Ca8Zn2Sn (space group Imm2, orthorhombic) / r2SCAN / Ca–Zn nearest-neighbor distance 3.09 Å / Ca–Sn nearest-neighbor distance 3.15 Å
LaCoIn2Bi (space group P4/mmm, tetragonal) / r2SCAN+rVV10 / Co–In nearest-neighbor distance 2.49 Å / La–Co nearest-neighbor distance 2.54 Å / La–Bi nearest-neighbor distance 3.52 Å